Q: What does r2SCAN give for S on As's site with added H near the interface of Al2O3 on As-terminated In0.5Ga0.5As(001) (4.0 Å below the upper Al$_2$O$_3$/As-terminated In$_{0.5}$Ga$_{0.5}$As(001) interface (interface 1), in the In$_{0.5}$Ga$_{0.5}$As) (remark: one site in one model; not checked against measurements)?
A: The binding energy of H relative to an interstitial H 9.1 Å into the In$_{0.5}$Ga$_{0.5}$As, E$_F$ at the VBM of In$_{0.5}$Ga$_{0.5}$As (positive = bound) is 0.21 eV, the binding energy of H (positive for bound) referenced to the H interstitial 9.1 Å deep in In$_{0.5}$Ga$_{0.5}$As, E$_F$ at midgap of In$_{0.5}$Ga$_{0.5}$As is 0.40 eV and the binding energy of H (positive for bound) referenced to the H interstitial 9.1 Å deep in In$_{0.5}$Ga$_{0.5}$As, E$_F$ at the conduction-band minimum of In$_{0.5}$Ga$_{0.5}$As is 0.59 eV.